Computed values

According to transition-state theory on ωB97M-V//r2SCAN+rVV10, the reaction O-H* + Hf(MeCp)2Me(OMe) → O-Hf(MeCp)2(OMe)* + CH4 (Hf(MeCp)2Me(OMe) = methoxo(methyl)bis(methylcyclopentadienyl)hafnium) on hydroxylated monoclinic ZrO₂(1̄11) facet bearing 4.5 bridging OH groups per square nanometer (1.33 nm² cell, gas at 10 Pa) (remark: r2SCAN+rVV10 missed its lab check on sticking probabilities; includes a rearrangement of the surface; other bonds change too; with estimated vibrations) has a log10(k/s⁻¹) from the adsorbed state at 250 °C of 6.1.

At the HSE06-D3(BJ)//r2SCAN+rVV10 level, the reaction MoO2Cl2 → MoO2Cl* + Cl* at a full inhibitor layer of (dimethylamino)trimethylsilane (bound by SiMe3(NMe2) + H* → SiC3H9* + C2H7N; 2.5 per nm²), less one molecule per cell, on a-HfO₂ slab with 6.7 surface OH per nm² (1.19 nm² cell) (remark: not checked against measurements; from a constrained structure, not a true saddle; one patch of a glass that a learned potential made) shows a transition-state energy relative to the separated reactants of -1.89 eV and a ΔE‡ shift of the TS level by the inhibitor (inhibited − uninhibited, best site on each) of -0.05 eV.

At the r2SCAN+rVV10 level, a full inhibitor layer of acetylacetone (enol) (bound by Hacac → C5H7O2* + ½ H2) on bare Cu(111) (1.48 nm² cell, 2.7 molecules per nm²) (remark: this method missed its lab check on layers' densities and losses) shows an average energy change of the reaction per molecule of -0.71 eV and a re-adsorption reaction energy of the least strongly bound molecule of -0.62 eV.

At the ωB97M-V/C-PCM//B3LYP-D4 level, hydrolysis of the Ge–Si bond in the SiGe cluster model GeH(OH)₂-SiH₃ by H2O in aqueous solution (3 further explicit waters, in pure water, direct path with no adduct) (remark: this method missed its lab check; in ωB97M-V/SMD it lies below a neighboring minimum, so is no barrier from that side) shows a G(TS2, 2 H transfers) − G(separated reactants) at 25 °C of 166.5 kJ mol⁻¹.

According to transition-state theory on optB88-vdW//r2SCAN+rVV10, the reaction O-H* + Ru(EtCp)(dmpd) → O-Ru(dmpd)* + EtCpH (Ru(EtCp)(dmpd) = (2,4-dimethylpentadienyl)(ethylcyclopentadienyl)ruthenium) on Cu₂O(100) with 5.6×10¹⁴ cm⁻² bridging OH (copper native oxide model) (1.43 nm² cell, gas at 10 Pa) (remark: r2SCAN+rVV10 missed its lab check on sticking probabilities; a higher saddle may lie on the way; crowded by its periodic images; with estimated vibrations) has a log10(k/s⁻¹) from the adsorbed state at 250 °C of -4.9.

At the r2SCAN level, an In atom (bonded to 5 O and 1 H; to 6 O without the defect; 1.93 Å from the defect) at an O vacancy holding two H (charge +2; as one H on metal and a hydroxyl; the missing O was bonded to 2 In and 2 Ga; nearest metals Ga at 1.8 Å, In at 2.0 Å, Ga at 2.4 Å, In at 2.6 Å and In at 3.7 Å) in a-InGaZnO₄ model prepared by cooling at 270 K/ps (remark: such values missed their lab check, which had only other elements; a learned potential made the glass) shows a C_Q(¹¹⁵In) of -139 MHz and a quadrupolar asymmetry parameter ηQ of 0.73.

According to r2SCAN+rVV10, the Ba₂TiO₄ member of the Ruddlesden-Popper homologous series ((001) film at +2% biaxial strain, space group Cmcm, the ideal Ruddlesden-Popper cell's axes a ≤ b) (remark: this method missed its lab check; r2SCAN+rVV10 missed a lab check of how strain shifts anatase's soft mode) has a soft-mode frequency along the a axis of 142 cm-1, a soft-mode frequency (E ∥ b) of 142 cm-1, a c-axis soft-mode frequency of 190 cm-1, a Δε_soft/ε_ion along a of 0.40, a soft-mode fraction of the ionic dielectric constant along b of 0.40 and a soft-mode dielectric strength normalised to the sum over all polar phonons (E ∥ c) of 0.50.

According to rev-vdW-DF2//r2SCAN+rVV10, the reaction [C5H7O2]* + MoCl5 → Cl* + [C5H7O2]MoCl4* at a full inhibitor layer of acetylacetone (enol) (bound by Hacac + OH* → C5H7O2* + H2O; 3.1 per nm²), less one molecule per cell, on amorphous Ta2O5 with 4.7 OH per nm² (1.27 nm² cell) (remark: not checked against measurements; one patch of a glass that a learned potential made; the slab has a lower form) has a transition-state energy relative to the separated reactants of 0.18 eV and a ΔE‡ (from the adsorbed state) of 1.42 eV.

According to r2SCAN+rVV10, a surface W atom (bonded to 10 W, and to Mo of the adsorbate; level with the adsorbate-free surface's top heavy atom) beside reacted MoF6 (split into F4Mo (on W) and 2 × F (on W)) on adsorbate-free W(110) (coverage 0.88 per nm²) (remark: other products may be lower) has a d_min(W–W) of 2.67 Å, a largest bond length d(W–W) of 3.26 Å and a distance from surface W to the bonded Mo atom of the adsorbate of 2.49 Å.

At the r2SCAN level, Ti substituting for Si at the coincidence interface of C54 TiSi2(001) with Ti-terminated TiN(111) (one antisite atom per 1.38 nm², matched at 7:19 surface cells, rotated by 4.2°, TiN strained by -3.1% and -3.6%, with a the shortest axis and c the longest) (remark: not checked against measurements; an idealized interface, with no sites tried inside the TiN; a lower, rearranged form isn't counted; may not be fully relaxed; the host has moments that may be an artifact; the interface was relaxed in a higher electronic state; the conductor would break within itself first) shows a surface segregation energy of an antisite defect in bulk TiSi₂ to the TiSi₂ fracture surface, negative if bound of -1.62 eV.

At the RPBE level, a-HfO₂/a-InGa₃Zn₂O₈ interface with a nearby oxygen vacancy (5.5 Å into the amorphous HfO2 from interface 2, total charge 0, reaction: the O vacancy + H2 → 2 H on its cations) (remark: one path at one site in one model; the H2 is bound to the site; may include a change elsewhere in the stack; more than one step, with one saddle converged; a lower spin state wasn't relaxed; not checked against measurements) shows a relative energy of the transition state (zero: separated neutral site and H₂ gas molecule) of 1.34 eV.

According to r2SCAN+rVV10, carbon-doped ZrO₂ in the polar Pca2_1 phase, C on 6.25% of cation sites (stress-free, one quasi-random Zr30C2O64 cell) (remark: not checked against measurements) has a one third of the trace of the optical dielectric tensor of 4.89.

According to r2SCAN+rVV10, monoclinic ZrO₂ (P21/c) containing Ta substituents at 12.5% of cation sites, with charge neutrality kept by cation vacancies at 3.12% of cation sites (stress-free, one quasi-random Zr27Ta4O64 cell) (remark: not checked against measurements) has a relative energy with respect to the ferroelectric Pca2_1 phase of -36.5 meV per formula unit.

At the rev-vdW-DF2 level, cleavage of bromine from surface-bound AlBr₂I, with AlBrI and Br both staying adsorbed, on Al₃Ti(110) terminated by aluminum shows a breaking Al-Br bond distance at the TS of 3.06 Å, a modulus of the imaginary harmonic frequency of the transition structure on a rigid slab of 45 cm-1, a net Bader charge on the adsorbate in the activated complex of -1.37 e and a ZPE correction to Ea,fwd of -0.01 eV.

According to rev-vdW-DF2, Nb(CO)₄ on Si-terminated NbSi₂(101̄2) (remark: the surface itself rearranges) has a max. C-O bond length (adsorbate) of 1.34 Å.

According to r2SCAN, nitrogen vacancy near the Al₂O₃/GaN(0001) interface (1.5 Å into the GaN from interface 1, the Ga face, (0001), of GaN against Al2O3) (remark: one site in one model; one charge is only metastable; the same calculation in HSE06 missed its lab check) has a thermodynamic charge transition level ε(-1/-2) referenced to the GaN valence band maximum of 3.42 eV, a thermodynamic charge transition level ε(-1/-3) referenced to the GaN valence band maximum of 3.46 eV and a thermodynamic charge transition level ε(-2/-3) referenced to the GaN valence band maximum of 3.51 eV.

At the LAK on r2SCAN geometries level, an O atom (bonded to 1 Ga and 2 Zn at 1.83 to 1.98 Å) (the higher in coupling of 2 such) in a-GaZnO (Ga:Zn = 1:5) (defect-free, quenched sample 2) (remark: such values missed their lab check; a learned potential made the glass) shows a ¹⁷O quadrupolar coupling constant C_Q of 3.80 MHz.

At the r2SCAN+rVV10 level, CpH adsorbed on bare Mo(110) (coverage 0.89 per nm², intact) (remark: this method missed its lab check) shows an E_slab+ads − E_slab − E_ads,free of -2.81 eV.

At the PBEsol on rescaled r2SCAN geometries (VASP) level, Se substituting for Ag at an intrinsic stacking fault (ISF) on (111) in elemental silver [Fm3̄m, No. 225] (relative to its site in the bulk) (remark: not checked against measurements) shows a site energy at 1.2 Å from the fault center (hexagonal stacking) of -0.088 eV and a segregation energy in a cubic-stacked layer 3.6 Å from the fault centre of -0.045 eV.

According to RPBE//rev-vdW-DF2, CH₃N(CH₃)CH₂C(CH₃)O* -> CH₃N(CH₃)CH₂C(CH₂)O* + H* on δ-Ni₂Si(100) with Ni termination, in the b < a < c setting has an activation energy from the adsorbed reactant of 0.71 eV and an ETS relative to the gas-phase reactant of 0.18 eV.

According to r2SCAN-D4//ωB97X-D3(BJ), gaseous ZnHI (name: hydridoiodozinc) (remark: not checked against measurements; probably a little low, as the bonds to iodine come out too short) has an anion vertical electron detachment energy (VEDE) of 1.62 eV.

At the r2SCAN+rVV10 level, one Bi atom on a substrate-free 1H-MoTe₂ single layer with an isolated Te vacancy in the upper atomic plane of Te (at the transition state for passing through) shows a Δz from the sheet mid-plane (positive upward) of -1.98 Å, a QTAIM charge of Bi of 0.30 e, a Hirshfeld magnetic moment of Bi of 0.06 μ_B, a spin moment of the whole cell (N↑ − N↓) of 1 μ_B, a minimum Bi–Mo distance of 2.75 Å and a minimum Bi–Te distance of 2.77 Å.

At the HSE06 on r2SCAN geometries level, an O atom (neighbours Ga at 1.91 Å (which has 4 O), In at 2.15 Å (4 O), In at 2.23 Å (6 O), In at 2.30 Å (5 O); 2.61 Å from the defect) at an O vacancy holding one H (charge -1; as H on metal; the missing O was bonded to 3 In and 1 Ga; nearest metals In at 1.7 Å, Ga at 2.2 Å, In at 2.2 Å, Ga at 2.5 Å and Ga at 3.5 Å) in a-InGaO (In:Ga = 2:1) (remark: such values missed their lab check; a learned potential made the glass; metals trap two of the electrons, and in HSE06 such forms are almost never as stable as charge +1; the sign means little, as η is near 1) shows a ¹⁷O quadrupolar coupling constant C_Q of 1.82 MHz and a quadrupolar asymmetry parameter ηQ of 1.

At the r2SCAN level, a Zn atom (bonded to 4 O; to 5 O without the defect; 3.23 Å from the defect) at an O vacancy holding one H (charge +1; as H on metal; the missing O was bonded to 1 In and 2 Ga; nearest metals Ga at 2.1 Å, Ga at 2.4 Å, In at 2.7 Å, Zn at 3.2 Å and Zn at 3.2 Å) in amorphous In-Ga-Zn oxide (In:Ga:Zn = 2:1:2) (remark: such values missed their lab check; a learned potential made the glass) shows a ⁶⁷Zn NMR quadrupolar coupling parameter C_Q of -17.9 MHz and a quadrupolar asymmetry parameter ηQ of 0.64.